DFT results

Within HISS, the Vac_In–Vac_O center in GaInO4Zn (P2/m, no. 10) (cation-ordered, In site with 6 O neighbours (mean 2.19 Å) and O site with 3 In + 1 Zn neighbours (mean 2.12 Å), moment 2 μB in charge state +1 and 1 μB in charge state 0) (remark: one charge is never the lowest (negative U); from an extrapolated curve; such barriers missed their lab check, and real ones can be far lower) is found to have a ΔEb for electron capture, q = +1 (classical, from potential energy curves along the configuration coordinate) of 0.38 eV.
Within DFT-r2SCAN, the Te_O defect in monoclinic HfO2 (P2_1/c, no. 14) (O site with 3 Hf ligands, mean bond length 2.08 Å, net spin moment 0 μB when the charge is +2 and 1 μB when it is +1) (remark: it has rearranged away from the named sites; one charge is never the lowest (negative U); the host also self-traps holes; such barriers missed their lab check, and real ones can be far lower) is found to have a ΔEb for hole capture, q = +1 (classical, from potential energy curves along the configuration coordinate) of 0.18 eV and a ΔEb for h⁺ capture (Marcus), initial charge state +1 of 0.08 eV.
The Zn_Si defect in diamond cubic Si (total magnetization (μB): 1 for q = -1, 0 for q = -2) was studied in DFT-HSE06 (remark: the carrier changes its orbital on the way; this level is far from its measurements; from an extrapolated curve; such barriers missed their lab check, and real ones can be far lower), where its ΔEb for hole capture, q = -2 (classical, from potential energy curves along the configuration coordinate) equals 0.65 eV.
The Ti_Si defect in 4H-CSi (k configuration on the Si sublattice, M(q = 0) = 0 μ_B, M(q = -1) = 1 μ_B) was studied in DD-r2SCAN (remark: such barriers missed their lab check, and real ones can be far lower), where its ΔEb for electron capture, q = 0 (classical, from potential energy curves along the configuration coordinate) equals 0.00 eV and its Marcus barrier for electron capture in charge state 0 equals 0.00 eV.
The S_N defect in β-N4Si3 (P6_3/m, no. 176) (N site with 3 Si ligands, mean bond length 1.73 Å, net spin moment 0 μB when the charge is +1 and 1 μB when it is 0) was studied in DFT-r2SCAN (remark: one charge is never the lowest (negative U); one vibration describes it poorly; such barriers missed their lab check, and real ones can be far lower), where its ΔEb for hole capture, q = 0 (classical, from potential energy curves along the configuration coordinate) equals 0.20 eV.
The Cd_Ga defect in wurtzite GaN (P6_3mc, no. 186) (total magnetization (μB): 1 for q = 0, 0 for q = -1) was studied in DD-r2SCAN (remark: such barriers missed their lab check, and real ones can be far lower), where its ΔEb for electron capture, q = 0 (classical, from potential energy curves along the configuration coordinate) equals 2.14 eV.
The Cr_Si defect in α-quartz O2Si (P3_221, no. 154) (total magnetization (μB): 1 for q = +1, 2 for q = 0) was studied in HISS (remark: such barriers missed their lab check, and real ones can be far lower), where its ΔEb for hole capture, q = 0 (classical, from potential energy curves along the configuration coordinate) equals 0.07 eV and its ΔEb for h⁺ capture (Marcus), initial charge state 0 equals 0.05 eV.
Te on O's site in monoclinic ZrO2 (P21/c) (on the O site with 3 Zr neighbours at a mean 2.09 Å, net spin 1 μB at charge +1 and 0 μB at charge 0) was studied in DFT-r2SCAN (remark: it has rearranged away from the named sites; one charge is never the lowest (negative U); from an extrapolated curve; such barriers missed their lab check, and real ones can be far lower), where its ΔEb for electron capture, q = +1 (classical, from potential energy curves along the configuration coordinate) equals 0.33 eV.